DFT results

When cubic Mg2OsH6 [No. 225] is calculated with r2SCAN with independent particles and HSE06's gap, at 589 nm, the birefringence at 589 nm (if below the direct band gap) is 0.000 and the sub-direct-gap refractive index n(589 nm) is 2.23.
When B-tantalum(V) oxide is calculated with r2SCAN with independent particles and HSE06's gap, at 589 nm, the birefringence at 589 nm (if below the direct band gap) is 0.152 and the sub-direct-gap refractive index n(589 nm) is 2.24.
We ran r2SCAN with independent particles and HSE06's gap, at 589 nm on MgZnS2 [Pna21] and found that its birefringence at 589 nm (if below the direct band gap) is 0.013 and its sub-direct-gap refractive index n(589 nm) is 2.19.
We ran r2SCAN with independent particles and HSE06's gap, at 589 nm on trigonal RbInW2O8 [No. 164] and found that its birefringence at 589 nm (if below the direct band gap) is 0.039 and its sub-direct-gap refractive index n(589 nm) is 1.73.
We ran r2SCAN with independent particles and HSE06's gap, at 589 nm on orthorhombic phosphorus(V) oxide [No. 43] and found that its birefringence at 589 nm (if below the direct band gap) is 0.048 and its sub-direct-gap refractive index n(589 nm) is 1.58.
When Sr2Mg3H10 [C2/m] is calculated with r2SCAN with independent particles and HSE06's gap, at 589 nm, the birefringence at 589 nm (if below the direct band gap) is 0.018 and the sub-direct-gap refractive index n(589 nm) is 2.01.
When monoclinic Bi7O5F11 [No. 5] is calculated with r2SCAN with independent particles and HSE06's gap, at 589 nm, the birefringence at 589 nm (if below the direct band gap) is 0.093 and the sub-direct-gap refractive index n(589 nm) is 2.03.
We ran r2SCAN with independent particles and HSE06's gap, at 589 nm on olivine-type NaYGeO4 and found that its birefringence at 589 nm (if below the direct band gap) is 0.029 and its sub-direct-gap refractive index n(589 nm) is 1.74.
We ran r2SCAN+rVV10 with independent particles and HSE06's gap, at 589 nm on rhombohedral ordered In1.5Ga0.5O3 [No. 148] and found that its birefringence at 589 nm (if below the direct band gap) is 0.020 and its sub-direct-gap refractive index n(589 nm) is 2.02.
We ran r2SCAN with independent particles and HSE06's gap, at 589 nm on orthorhombic scandium tungstate and found that its birefringence at 589 nm (if below the direct band gap) is 0.010 and its sub-direct-gap refractive index n(589 nm) is 1.81.
When K2LiNbSe4 [Fddd] is calculated with r2SCAN+rVV10 with independent particles and HSE06's gap, at 589 nm, the birefringence at 589 nm (if below the direct band gap) is 0.156 and the sub-direct-gap refractive index n(589 nm) is 2.45.
When monoclinic Li2TiTeO6 [No. 13] is calculated with r2SCAN with independent particles and HSE06's gap, at 589 nm, the birefringence at 589 nm (if below the direct band gap) is 0.175 and the sub-direct-gap refractive index n(589 nm) is 2.02.
When tetragonal RbInTe2 [No. 140] is calculated with r2SCAN with independent particles and HSE06's gap, at 589 nm, the birefringence at 589 nm (if below the direct band gap) is 0.358 and the sub-direct-gap refractive index n(589 nm) is 2.89.
When orthorhombic LaOSe [No. 64] is calculated with r2SCAN with independent particles and HSE06's gap, at 589 nm, the birefringence at 589 nm (if below the direct band gap) is 0.672 and the sub-direct-gap refractive index n(589 nm) is 2.80.
We ran r2SCAN with independent particles and HSE06's gap, at 589 nm on Sc2WO6 [P42/mnm] and found that its birefringence at 589 nm (if below the direct band gap) is 0.088 and its sub-direct-gap refractive index n(589 nm) is 2.27.
We ran r2SCAN+U with independent particles and r2SCAN+U's gap, at 589 nm on inverse spinel NFO [No. 74] and found that its birefringence at 589 nm (if below the direct band gap) is 0.149 and its sub-direct-gap refractive index n(589 nm) is 2.62.